formula; method; remark; rate per path of descending the step by exchange (400 °C) [s⁻¹]
single Cu adatom at an A-type step on Cu(111) with Ge in every other edge site; transition-state theory on RPBE with r2SCAN+rVV10's prefactor; "the same calculation in r2SCAN+rVV10 missed its lab check on barriers; the added element's arrangement is assumed; the prefactor is assumed, and may be tenfold off; only a scale, as the barrier is under 3 kT"; 1.9e+11